- clean Mo(110), reaction Mo(CO)6 → Mo(CO)5* + CO* at a full inhibitor layer of 1-octanethiol (bound by OctSH → C8H17S* + ½ H2; 5.9 per nm²), surface cell area 1.54 nm², p = 10 Pa: transition-state theory on rev-vdW-DF2//r²SCAN+rVV10 (remark: not checked against measurements; from a constrained structure, not a true saddle; the final products' energy is unknown; the inhibitors move aside, over an unknown barrier; the top may be a constrained point on the way into the layer; with estimated vibrations) log10 of the net rate per site in s⁻¹, ignoring competing reactions (150 °C) -78.2, log10 of the net rate per site in s⁻¹, ignoring competing reactions (250 °C) -63.3, log10 of the net rate per site in s⁻¹, ignoring competing reactions (350 °C) -53.2
- InGaZnO₄ in the amorphous state, O atom (bonded to 1 In, 1 Ga and 1 Zn; 3.85 Å from the defect) at an O vacancy holding two H (charge +2; as one H on metal and a hydroxyl; the missing O was bonded to 3 In and 1 Zn; nearest metals Zn at 1.7 Å, In at 2.2 Å, In at 2.3 Å, In at 2.5 Å and Zn at 3.0 Å): DFT-r2SCAN (remark: not checked against measurements; a learned potential made the glass; without the cell's charged background, about 0.2 eV higher per unit of positive charge; with the core hole its sign may differ) initial-state O 1s binding-energy shift (relative to its element's mean in the defect-free film) -0.61 eV, initial-state O 1s binding-energy shift (relative to the same atom without the defect) 0.13 eV
- additional molybdenum atom in the amorphous HfAl₂O₅ matrix, mean over the most stable site of each cell: DD-PBE0 on r²SCAN geometries (remark: not checked against measurements; a learned potential made the glass) transition level above valence band (+5/+3) 3.02 eV, transition level above valence band (+3/+2) 4.10 eV
- Si(100)-(2×1), with one F on each dimer atom, recoil ejection of SiF from the surface, kick 25° from the outward normal at a random open azimuth to the group SiF as a whole, which has 3 Si-Si bonds to the surface and whose Si lies 1.51 Å below the highest atom, 1.18 nm² cell at 0 K, one trajectory after a recoil of 8.762 eV: r²SCAN molecular dynamics force pulling the SiF back (at 125.2 fs) 0.39 eV/Å, force pulling the SiF back (at 159.79 fs) 0.22 eV/Å, force pulling the SiF back (at 199.02 fs) 0.17 eV/Å
- amorphous oxide with a metal composition of In:Ga:Zn = 5:1:3, In atom (with a share of the trapped electrons; neighbours O at 2.03, 2.23, 2.25, 2.25 and 2.30 Å; nearest metal Zn at 2.79 Å; 2.03 Å from the defect) at an O vacancy (charge 0; the missing O was bonded to 3 In and 1 Zn; nearest metals Zn at 1.6 Å, In at 2.0 Å, In at 2.2 Å, In at 2.4 Å and In at 3.6 Å): HSE06 on r²SCAN geometries (remark: such values missed their lab check, which had only other elements; a learned potential made the glass; it may ionize in a larger cell) quadrupole coupling C_Q of ¹¹⁵In -168 MHz, field-gradient asymmetry η 0.71
- clean Cu(111), bis(ethylcyclopentadienyl)ruthenium adsorbed on a full inhibitor layer of trichloro(propyl)silane (bound by Si(nPr)Cl3 → SiC3H7Cl2* + Cl*; 2.0 per nm²), 1.48 nm² supercell: r²SCAN+rVV10 (remark: not checked against measurements) molecular adsorption energy (negative if bound) -0.85 eV
- S substituting for Si at the (101) twin boundary in MnP-type NiSi, one solute atom per 1.01 nm²: RPBE (remark: not checked against measurements; the fracture surfaces are metastable) Rice-Wang change in the work of separation per solute atom (negative if embrittling) (solute left where the cleavage finds it) -1.55 eV
- corundum (Al₂O₃), Re_Al defect, q = +1, S = 3/2, n_def = 1×10²⁰ cm⁻³, without phonon–carrier scattering, orientational average: HSE06 (partly with r²SCAN force constants) + T-matrix and Boltzmann transport (remark: the same calculation in r2SCAN missed its lab check on dopants that give free carriers; the defect's scattering is probably a little low; leaves out scattering by the defect's spin or reorientation; may not be converged in the phonon mesh) lattice thermal conductivity at 300 K (with only the defect's force-constant change) 34.1 W/(m K)
- Si substituting for Al at the Σ5 (210)[001] symmetric tilt grain boundary in CsCl-type NiAl, one solute atom per 0.73 nm²: DFT-r2SCAN (remark: not checked against measurements) segregation energy from a substitutional site in bulk NiAl (negative if bound) (most stable site) -0.28 eV
- clean m-HfO₂(-111), C atom (bonded to 3 H and C; one of 4 alike) of intact adsorbed Hf(NEtMe)4, coverage 0.76 × 10¹⁴ cm⁻²: r²SCAN+rVV10 bond length C-H 1.09 Å, bond length C-C 1.53 Å, height above the adsorbate-free surface's top heavy atom 5.0 Å
- TiB2 (P6/mmm), Al on Ti's site: optB86b-vdW on r²SCAN geometries (remark: not checked against measurements; may not be converged with the cell's size) solution energy (against bulk Al and bulk Ti) 3.38 eV
- clean Ru(0001), reaction [C6H15O3Si]* + Hf(NEtMe)4 → NEtMe* + [C6H15O3Si]Hf(NEtMe)3* (Hf(NEtMe)4 = tetrakis(ethylmethylamido)hafnium) at a full inhibitor layer of trimethoxy(propyl)silane (bound by Si(nPr)(OMe)3 → SiC6H15O3* + ½ H2; 1.9 per nm²), surface cell area 1.57 nm², p = 10 Pa: transition-state theory on r²SCAN+rVV10 (remark: not checked against measurements; with estimated vibrations) log10 of the net rate per site in s⁻¹, ignoring competing reactions (150 °C) -27.1, log10 of the net rate per site in s⁻¹, ignoring competing reactions (250 °C) -23.3, log10 of the net rate per site in s⁻¹, ignoring competing reactions (350 °C) -20.6
- NH₃-assisted hydrolysis of the Si–N bond in the silicon nitride cluster model SiF₃-NHSiH₃ in aqueous solution, explicit solvation by 3 further H2O, 1 mol dm⁻³ etchant, by an associative mechanism: ωB97M-V/C-PCM//B3LYP-D4 (remark: this method missed its lab check; the change with temperature is unreliable; ωB97M-V's Si-N barriers are far below those from measured etch rates) log10 of the Eyring rate per bond in s⁻¹ (80 °C, 1 mol/L of etchant) 6.5
- CH₃CH₂CH adsorbed on CsCl-type RuSi(110) with Ru/Si termination: rev-vdW-DF2 (remark: this method missed its lab check) formation energy (against CH4(g) and H2(g)) 2.35 eV
- gas-phase reaction SiH3(NH2) → SiH2(NH2) + H: r²SCAN-D4//PBE0-D3(BJ) bond dissociation enthalpy at 298 K 358.5 kJ/mol
- beta-Si₃N₄, P_Si defect, charge 0, spin 1/2, about C1 symmetry, nucleus: Si with 4 N at 1.72 to 1.74 Å, 3.15 Å from the atom with the most spin: DFT-HSE06 (remark: this charge is never the stable one) net spin on the atom (in its Voronoi cell) 0.039 electrons, net s spin on the atom (in its PAW sphere) 0.014 electrons, net p spin on the atom (in its PAW sphere) 0.022 electrons, net d spin on the atom (in its PAW sphere) 0.003 electrons
- HfO₂ in the polar orthorhombic Pca2_1 structure with Ce replacing 6.25% of the cations, the dopants filling adjacent (001) cation planes of the polar phase in turn, no external stress, supercell composition Hf₃₀Ce₂O₆₄: DFT-HSE06 (remark: not checked against measurements) Hill bulk modulus 217 GPa, Hill shear modulus 113 GPa
- gaseous c-C5H10, name: cyclopentane: r²SCAN-D4//ωB97X-D3(BJ) (remark: this method's mean absolute error is over its lab check's limit) vertical ionization energy 10.54 eV
- CH₃F on α-cristobalite SiO₂(101) with 2.4 trimethylsiloxy and 2.4 OH groups per nm², molecularly adsorbed at 0.61 per nm²: r²SCAN+rVV10 (remark: one of several forms of this termination) shortest hydrogen bond (O-H···F, from the surface's H to the acceptor) 1.83 Å, largest change in C-F bond length on adsorption 0.020 Å, largest change in C-H bond length on adsorption -0.002 Å
- polar orthorhombic ZrO₂, Mnᵢ defect: r²SCAN with HSE06 band edges (remark: a lower state may be missing; less sure for a partly filled d or f shell; a charge may not be stable; the host's gap may be too narrow) transition level above valence band (+1/0) 4.07 eV, transition level below conduction band (+1/0) 1.43 eV, transition level above valence band (0/-1) 4.21 eV, transition level below conduction band (0/-1) 1.29 eV, transition level above valence band (-1/-2) 4.99 eV, transition level below conduction band (-1/-2) 0.50 eV
- cubic GaAs (#216), vacancy on the As sublattice at the (110) antiphase domain boundary, after in-plane rigid-body translation from the ideal structure, charge state +1, relative to the same site in the bulk: HSE06 on r²SCAN geometries (VASP) (remark: not checked against measurements; the reference site may not be converged) site energy (1.1 Å from the fault's middle, beside 1 As and 3 Ga) -0.978 eV, site energy (3.0 Å from the fault's middle, beside 4 Ga) -0.183 eV
- rutile TiO2, (001) film strained 25% of the way to the lattice of SnO2, space group I212121, the ideal rutile cell's axes a ≤ b: r²SCAN+rVV10 (remark: this method missed its lab check; its symmetry isn't settled; r2SCAN+rVV10 missed a lab check of how strain shifts anatase's soft mode; undoped rutile TiO2 comes out much too soft) soft-mode frequency along a 112 cm-1, soft-mode frequency along b 112 cm-1, soft-mode frequency along c 105 cm-1, soft-mode share of the ionic permittivity along a 0.50, soft-mode share of the ionic permittivity along b 0.50, soft-mode share of the ionic permittivity along c 1
- cubic In₂O₃, Ba_In defect, 8a site, CN = 6 (O), d_avg = 2.18 Å: r²SCAN with HSE06 band edges (remark: a further charge may be stable; this method missed its lab check) highest stable charge 0.00 e, lowest stable charge -1 e
- 4H-SiC (P63mc), interstitial C next to interstitial N, 4H polytype, charge 0, spin 1/2, about C1 symmetry, nucleus: C with 1 C at 1.43 Å and 3 Si at 1.85 to 1.90 Å, 1.43 Å from the atom with the most spin: DD-PBE0 on HSE06 geometries (remark: this charge is never the stable one) isotropic ¹³C hyperfine coupling a -10.7 MHz, axial ¹³C hyperfine coupling b (A∥ = a + 2b) 6.59 MHz, net spin on the atom (in its Voronoi cell) 0.066 electrons
- gaseous RhI3, 10 Pa in N₂ diluent (100 Pa): unimolecular rate theory on ωB97M(2)//PBE0-D3(BJ) (remark: the same calculation in ωB97M-V missed its lab check on main-group rates; the fastest channel needs a change of spin, so may be far slower; a ground state's spin is unsure) log10 of an upper bound on the total one-step unimolecular decomposition rate in s⁻¹ (100 °C) -13.9, log10 of an upper bound on the total one-step unimolecular decomposition rate in s⁻¹ (200 °C) -8.6, log10 of an upper bound on the total one-step unimolecular decomposition rate in s⁻¹ (300 °C) -5.2, log10 of an upper bound on the total one-step unimolecular decomposition rate in s⁻¹ (400 °C) -2.9, temperature at which an upper bound on the total one-step unimolecular decomposition rate reaches 0.01 s⁻¹ 450 °C
- free-standing monolayer MoS2 (2H) under 2% biaxial tension: r²SCAN+rVV10 (remark: such values missed their lab check) valence band maximum relative to the vacuum level -6.02 eV
- bare TiN(100) slab, MoOCl4 adsorbed on a full inhibitor layer of butanal (bound by butanal → C4H7O* + ½ H2; 5.6 per nm²), surface cell area 1.78 nm², p = 10 Pa: transition-state theory on r²SCAN+rVV10 (remark: not checked against measurements; each molecule is taken to wait as the bound ion; the adsorbed precursor is ionized, so this holds only at about one per cell; with estimated vibrations) log10 of the equilibrium fractional coverage by the intact molecule, ignoring reactions (400 °C) -0.9
- gaseous Al(CF3)Cl, name: chloro(trifluoromethyl)aluminium: ωB97M-V//ωB97X-D3(BJ) (remark: not checked against measurements) vertical ionization energy 8.79 eV, adiabatic ionization energy (the cation is rearranged) 6.35 eV, vertical electron affinity 1.96 eV, adiabatic electron affinity 2.50 eV, anion vertical detachment energy 2.91 eV
- SiGe (F-43m) with B on 1.56% of the Si sites (3.7×10²⁰ cm⁻³), ordered alloy, periodic array of neutral dopants, at the undoped r2SCAN lattice, no spin-orbit coupling: TASK on r²SCAN geometries (remark: the same calculation in HSE06 missed its lab check) theoretical change in the band gap on doping (between the host-like band edges) -0.014 eV
- polar orthorhombic HfO₂ (space group Pca2_1) with 3.12% of the cations replaced by Al and 3.12% by Ta, stress-free, one Hf₃₀AlTaO₆₄ SQS, monodomain, 1 = long axis, 3 = polarization direction with fluorite as the nonpolar reference: DFT-r2SCAN (remark: not checked against measurements) piezoelectric constant e33 -1.40 C/m², piezoelectric constant e31 -2.32 C/m², piezoelectric constant e32 -1.59 C/m², piezoelectric constant e15 -0.40 C/m², piezoelectric constant e24 0.65 C/m²
- O₂* → 2 O* on Al/Sc-terminated Al₃Sc(111): optB88-vdW//rev-vdW-DF2 (remark: the same calculation in rev-vdW-DF2 missed its lab check; it probably has a faster way to split; the top lies below the separated reactants or products) activation barrier from the adsorbed reactant -0.01 eV, energy of the transition state relative to the gas-phase reactant -3.85 eV
- gaseous Si(OH)(OtBu)2, name: bis(tert-butoxo)(hydroxo)silicon: PBE0-D3(BJ)//ωB97X-D3(BJ) (remark: not checked against measurements) vertical ionization energy 7.26 eV, adiabatic ionization energy 5.79 eV, vertical electron affinity 0.27 eV, adiabatic electron affinity 1.18 eV, anion vertical detachment energy 2.04 eV